Calculated properties

At the r²SCAN on r²SCAN+rVV10 geometries level, a surface C atom (bonded to H and 2 Si, and to O of the adsorbate; 0.3 Å above the adsorbate-free surface's top heavy atom) beside adsorbed atomic O on 4H-SiC(000-1) with a full monolayer of hydrogen atop the surface carbon atoms (coverage = 1.02/nm2) (remark: at best metastable, as a reacted form is lower; a bond of the surface opens) shows a ground-state partial charge on C from Bader analysis of -0.81 e and a Bader atomic charge q(C) in the core-hole final state, hole charge counted of -1.12 e.

At the r²SCAN on r²SCAN+rVV10 geometries level, a C atom (in a molecule with no bond to the surface; bonded to O and Ru; one of 3 alike) of intact adsorbed tricarbonyl(2,3-dimethylbutadiene)ruthenium on amorphous Al2O3 with 7.2 OH per nm² (coverage 0.90 per nm²) (remark: one small patch, and a learned potential made the glass; the surface is metastable, as it has a lower form) shows a ground-state partial charge on C from Bader analysis of 0.99 e, a Bader atomic charge q(C) in the core-hole final state, hole charge counted of 0.42 e, an adsorbate's uptake of Bader electrons in response to core ionisation (overstates the charge transfer) of 0.07 and an initial-state C 1s CLS range over like atoms (max − min) of 0.24 eV.

At the r²SCAN on r²SCAN+rVV10 geometries level, a C atom (bonded to H and 2 C, and to Zn of the surface) of intact adsorbed acetylacetone (enol) on hydroxylated wurtzite ZnO(0001) (5.6 bridging OH/nm²) (coverage = 0.92/nm2) (remark: the slab has an unscreened polarization field; at best metastable, as a reacted form is lower; a bond of the surface opens) shows a ground-state partial charge on C from Bader analysis of -0.18 e, a Bader atomic charge q(C) in the core-hole final state, hole charge counted of -1.19 e and an adsorbate's uptake of Bader electrons in response to core ionisation (overstates the charge transfer) of 0.33.

At the r²SCAN on r²SCAN+rVV10 geometries level, a C atom (bonded to 2 H, N and C; one of 2 alike) of intact adsorbed HNEt2 on pristine Cu(111) (coverage = 1.14/nm2) (remark: the hole is probably overscreened in this small cell) shows a Bader atomic charge q(C) in the core-hole final state, hole charge counted of -0.78 e and an adsorbate's uptake of Bader electrons in response to core ionisation (overstates the charge transfer) of 0.37.

At the r²SCAN on r²SCAN+rVV10 geometries level, a C atom (in C2H7O3Si; bonded to 3 H and O; one of 2 alike) of the adsorbed product of the step O-Si(OMe)3* + H2O → O-Si(OH)(OMe)2* + MeOH (earlier: Si(OMe)4 binds at O-H and loses OMe as MeOH) on amorphous SiO2 bearing 4.1 OH groups per square nanometer (coverage = 0.69/nm2) (remark: one small patch, and a learned potential made the glass; the surface is metastable, as it has a lower form; the product may have lower forms) shows a ground-state partial charge on C from Bader analysis of 0.51 e, a Bader atomic charge q(C) in the core-hole final state, hole charge counted of -0.54 e, an adsorbate's uptake of Bader electrons in response to core ionisation (overstates the charge transfer) of 0.06 and an initial-state C 1s CLS range over like atoms (max − min) of 0.29 eV.

According to r²SCAN on r²SCAN+rVV10 geometries, a C atom (in C5H5Co; bonded to H, 2 C and Co; one of 5 alike) of the adsorbed product of the step Co(C5H5)(CO)* → Co(C5H5)* + CO* (earlier: CoCp(CO)2 dissociates at its bond to CO) on pristine W(110) (coverage = 0.88/nm2) (remark: the product may have lower forms) has a ground-state partial charge on C from Bader analysis of -0.17 e, a Bader atomic charge q(C) in the core-hole final state, hole charge counted of -1.24 e, an adsorbate's uptake of Bader electrons in response to core ionisation (overstates the charge transfer) of 0.77 and an initial-state C 1s CLS range over like atoms (max − min) of 0.10 eV.

According to r²SCAN on r²SCAN+rVV10 geometries, a C atom (bonded to H and 2 C, and to 2 Ta of the surface) of intact adsorbed acetylacetone (enol) on pristine Ta(110) (coverage = 0.81/nm2) has a ground-state partial charge on C from Bader analysis of -0.45 e, a Bader atomic charge q(C) in the core-hole final state, hole charge counted of -1.29 e and an adsorbate's uptake of Bader electrons in response to core ionisation (overstates the charge transfer) of 0.79.

According to r²SCAN on r²SCAN+rVV10 geometries, a C atom (bonded to 3 H and Al; one of 2 alike) of intact adsorbed AlMe2(OiPr) on clean GaAs(110) surface (coverage = 0.74/nm2) has a ground-state partial charge on C from Bader analysis of -0.70 e, a Bader atomic charge q(C) in the core-hole final state, hole charge counted of -1.34 e, an adsorbate's uptake of Bader electrons in response to core ionisation (overstates the charge transfer) of 0.16 and an initial-state C 1s CLS range over like atoms (max − min) of 0.32 eV.

At the r²SCAN on r²SCAN+rVV10 geometries level, a C atom (bonded to H and 2 C, and to Ge of the surface) of intact adsorbed Pt(MeCp)Me3 on bare Ge(100) slab with p(2×2) dimer buckling (coverage = 0.78/nm2) (remark: partly dissociated, with a bond stretched by over 18%; at best metastable, as a reacted form is lower) shows a ground-state partial charge on C from Bader analysis of -0.30 e, a Bader atomic charge q(C) in the core-hole final state, hole charge counted of -1.21 e and an adsorbate's uptake of Bader electrons in response to core ionisation (overstates the charge transfer) of 0.44.

According to r²SCAN on r²SCAN+rVV10 geometries, a C atom (bonded to H and 2 O, and to N of the surface) of intact adsorbed HCOOH on bare β-Si3N4(0001) (coverage 0.67 per nm²) (remark: the surface is metastable, as it has a lower form; at best metastable, as a reacted form is lower) has a ground-state partial charge on C from Bader analysis of 1.56 e, a Bader atomic charge q(C) in the core-hole final state, hole charge counted of 0.35 e and an adsorbate's uptake of Bader electrons in response to core ionisation (overstates the charge transfer) of 0.66.

At the r²SCAN on r²SCAN+rVV10 geometries level, a C atom (bonded to 3 H and N; one of 6 alike) of intact adsorbed HfCp(NMe2)3 on bare Si0.5Ge0.5(100) slab with surface dimers buckled in a p(2 × 2) pattern (coverage = 0.82/nm2) (remark: one random arrangement of the alloy; partly dissociated, with a bond stretched by over 18%; at best metastable, as a reacted form is lower) shows a ground-state partial charge on C from Bader analysis of 0.42 e, a Bader atomic charge q(C) in the core-hole final state, hole charge counted of -0.75 e, an adsorbate's uptake of Bader electrons in response to core ionisation (overstates the charge transfer) of 0.13 and an initial-state C 1s CLS range over like atoms (max − min) of 0.58 eV.

At the r²SCAN on r²SCAN+rVV10 geometries level, a C atom (bonded to 2 O and C, and to Co of the surface) of intact adsorbed CF3COOH on bare Co(0001) (coverage 1.19 per nm²) shows a ground-state partial charge on C from Bader analysis of 0.94 e, a Bader atomic charge q(C) in the core-hole final state, hole charge counted of 0.03 e and an adsorbate's uptake of Bader electrons in response to core ionisation (overstates the charge transfer) of 0.77.

According to r²SCAN on r²SCAN+rVV10 geometries, a C atom (in CH3Al; bonded to 3 H and Al) of the adsorbed product of the step O-H* + O-AlMe2* → (O)2AlMe* + CH4 (earlier: AlMe3 monomer binds at O-H and loses Me as CH4) on amorphous Ta2O5 bearing 4.7 OH groups per square nanometer (coverage = 0.79/nm2) (remark: one small patch, and a learned potential made the glass; the surface is metastable, as it has a lower form; the product may have lower forms) has a ground-state partial charge on C from Bader analysis of -0.72 e, a Bader atomic charge q(C) in the core-hole final state, hole charge counted of -1.38 e and an adsorbate's uptake of Bader electrons in response to core ionisation (overstates the charge transfer) of 0.12.

At the r²SCAN on r²SCAN+rVV10 geometries level, a C atom (in C4F5; bonded to 2 F and C; one of 2 alike) of reacted hexafluorobutadiene (split into C4F5 (on Hf and O) and F (on Hf)) on monoclinic HfO2(001) after fluorination, with 7.6 F atoms/nm² in bridge sites (coverage = 0.95/nm2) (remark: one of several forms of this termination; the surface is metastable, as it has a lower form; other products may be lower) shows a ground-state partial charge on C from Bader analysis of 1.11 e, a Bader atomic charge q(C) in the core-hole final state, hole charge counted of 0.31 e, an adsorbate's uptake of Bader electrons in response to core ionisation (overstates the charge transfer) of 0.25 and an initial-state C 1s CLS range over like atoms (max − min) of 0.08 eV.

At the r²SCAN on r²SCAN+rVV10 geometries level, a C atom (in CO; bonded to O, and to Pt of the surface) of reacted Mo(CO)6 (split into C5MoO5 (on Pt) and CO (on Pt)) on pristine Pt(111) (coverage = 0.94/nm2) (remark: other products may be lower) shows a ground-state partial charge on C from Bader analysis of 1.13 e, a Bader atomic charge q(C) in the core-hole final state, hole charge counted of 0.42 e and an adsorbate's uptake of Bader electrons in response to core ionisation (overstates the charge transfer) of 1.13.

According to r²SCAN on r²SCAN+rVV10 geometries, a C atom (in C2H3O2; bonded to 2 O and C) of reacted acetic acid (split into C2H3O2 (on La) and H (on O)) on hydroxylated h-La2O3(0001) with 10.0 OH nm⁻² (coverage = 0.83/nm2) (remark: one of several forms of this termination; the surface is metastable, as it has a lower form; other products may be lower) has a ground-state partial charge on C from Bader analysis of 1.69 e.

According to r²SCAN on r²SCAN+rVV10 geometries, a C atom (bonded to 3 H and N; one of 8 alike) of intact adsorbed Ti(NMe2)4 on Mo(110), with half a layer of O in threefold hollows (2×1) (coverage 0.89 per nm²) (remark: at best metastable, as a reacted form is lower) has a ground-state partial charge on C from Bader analysis of 0.29 e, a Bader atomic charge q(C) in the core-hole final state, hole charge counted of -0.83 e, an adsorbate's uptake of Bader electrons in response to core ionisation (overstates the charge transfer) of 0.47 and an initial-state C 1s CLS range over like atoms (max − min) of 0.39 eV.

According to DFT-r2SCAN, the C_O–Ga_Hf pair in ordered Hf0.5Zr0.5O2 [Pc, no. 7] (polar orthorhombic phase, Hf and Zr in alternate (001) planes, charge -3, on the O site with 2 Hf at 2.12 to 2.24 Å and 2 Zr at 2.15 to 2.26 Å, atom: C with 1 Ga at 1.94 Å, 2 Zr at 2.15 to 2.19 Å and 1 Hf at 2.18 Å, part of the defect) has a ground-state q_Bader(C) of -1.68 e.

According to DFT-r2SCAN, the bound C–vacancy pair, with the vacancy on the Mo site, in molybdenum mononitride (MoN) [Pnma, no. 62] (C coordinated to 1 N, host N in off-lattice positions) has a QTAIM atomic charge q(C) of -0.30 e and a Bader atomic volume of carbon of 7.6 Å3.

At the r²SCAN on r²SCAN+rVV10 geometries level, a C atom (bonded to N and 2 C) of intact adsorbed aniline on clean (111) facet of bixbyite-structured In2O3 (coverage = 0.56/nm2) shows a ground-state partial charge on C from Bader analysis of 0.29 e, a Bader atomic charge q(C) in the core-hole final state, hole charge counted of -0.84 e and an adsorbate's uptake of Bader electrons in response to core ionisation (overstates the charge transfer) of 0.20.

At the r²SCAN on r²SCAN+rVV10 geometries level, a C atom (bonded to F, and to N and 2 Ti of the surface) of intact adsorbed CF on bare TiN(100) (coverage 0.86 per nm²) (remark: at best metastable, as a reacted form is lower) shows a ground-state partial charge on C from Bader analysis of 0.40 e, a Bader atomic charge q(C) in the core-hole final state, hole charge counted of -0.26 e and an adsorbate's uptake of Bader electrons in response to core ionisation (overstates the charge transfer) of 1.40.

At the r²SCAN on r²SCAN+rVV10 geometries level, a C atom (bonded to H and 2 C; C-C 1.38 to 1.45 Å) of intact adsorbed Pt(MeCp)Me3 on amorphous InGaZnO4 bearing 6.9 OH groups per square nanometer (coverage = 0.86/nm2) (remark: one small patch, and a learned potential made the glass; the surface is metastable, as it has a lower form; partly dissociated, with a bond stretched by over 18%; a bond of the surface opens) shows a ground-state partial charge on C from Bader analysis of -0.14 e, a Bader atomic charge q(C) in the core-hole final state, hole charge counted of -1.26 e and an adsorbate's uptake of Bader electrons in response to core ionisation (overstates the charge transfer) of 0.16.

At the r²SCAN on r²SCAN+rVV10 geometries level, a C atom (in C6H8N, which has no bond to the surface; bonded to H and 2 C; one of 5 alike) of reacted aniline (turned into C6H8N (with H from the slab, with no bond to the surface)) on GaN(0001) with 0.75 ML OH and 0.25 ML H2O together capping every top Ga atom (coverage = 0.95/nm2) (remark: the slab has an unscreened polarization field; the surface is metastable, as it has a lower form; other products may be lower) shows a ground-state partial charge on C from Bader analysis of 0.06 e, a Bader atomic charge q(C) in the core-hole final state, hole charge counted of -1.24 e, an adsorbate's uptake of Bader electrons in response to core ionisation (overstates the charge transfer) of 0.08 and an initial-state C 1s CLS range over like atoms (max − min) of 0.19 eV.

According to r²SCAN on r²SCAN+rVV10 geometries, a C atom (in C5H12CuNO; bonded to 2 H, N and C) of the adsorbed product of the step Si-H* + Cu(dmap)2 → Si-Cu(dmap)* + Hdmap (dmap = 1-dimethylamino-2-propoxo) on hydrogen-passivated Si(100)-2×1 surface with a single H on every dimer atom (coverage = 0.85/nm2) (remark: the product may have lower forms) has a ground-state partial charge on C from Bader analysis of 0.32 e, a Bader atomic charge q(C) in the core-hole final state, hole charge counted of -0.76 e and an adsorbate's uptake of Bader electrons in response to core ionisation (overstates the charge transfer) of 0.26.

According to r²SCAN on r²SCAN+rVV10 geometries, a C atom (bonded to O and 2 C, and to Pd of the surface; C-O 1.35 Å, C-C 1.43 to 1.52 Å, C-surface Pd 2.16 Å) of intact adsorbed hexafluoroacetylacetone (enol) on bare Pd(111) (coverage 0.95 per nm²) has a ground-state partial charge on C from Bader analysis of 0.59 e, a Bader atomic charge q(C) in the core-hole final state, hole charge counted of -0.47 e and an adsorbate's uptake of Bader electrons in response to core ionisation (overstates the charge transfer) of 0.90.

According to r²SCAN on r²SCAN+rVV10 geometries, a C atom (in C8H23N2Si; bonded to 3 H and C; 4.0 Å above the adsorbate-free surface's top heavy atom; one of 2 alike) of reacted SiH2(NEt2)2 (turned into C8H23N2Si (with H from the slab, on Ru)) on Ru(0001) fully covered with fcc-site H (coverage = 0.63/nm2) (remark: other products may be lower) has a ground-state partial charge on C from Bader analysis of 0.01 e and an initial-state C 1s CLS range over like atoms (max − min) of 0.08 eV.

According to r²SCAN on r²SCAN+rVV10 geometries, a C atom (in C2H6Al; bonded to 3 H and Al; C-Al 1.98 Å) of the adsorbed product of the step AlMe3 → AlMe2* + Me* on clean InP(110) surface (coverage = 0.68/nm2) (remark: the product may have lower forms) has a ground-state partial charge on C from Bader analysis of -0.64 e, a Bader atomic charge q(C) in the core-hole final state, hole charge counted of -1.39 e and an adsorbate's uptake of Bader electrons in response to core ionisation (overstates the charge transfer) of 0.21.

According to r²SCAN on r²SCAN+rVV10 geometries, a C atom (bonded to 2 C and O, and to Al of the surface) of intact adsorbed hexafluoroacetylacetone (enol) on pristine Al(111) (coverage = 0.91/nm2) has a ground-state partial charge on C from Bader analysis of -0.03 e, a Bader atomic charge q(C) in the core-hole final state, hole charge counted of -0.74 e and an adsorbate's uptake of Bader electrons in response to core ionisation (overstates the charge transfer) of 0.52.

According to r²SCAN on r²SCAN+rVV10 geometries, a C atom (in C12H10Co2O6; bonded to O, C and 2 Co) of reacted dicobalt hexacarbonyl tert-butylacetylene (rearranged) on ZrO2(-111) (monoclinic, clean surface) (coverage = 0.75/nm2) (remark: other products may be lower; less sure, as electrons probably drifted into a level that the hole pulls down) has a Bader atomic charge q(C) in the core-hole final state, hole charge counted of -0.20 e and an adsorbate's uptake of Bader electrons in response to core ionisation (overstates the charge transfer) of 0.19.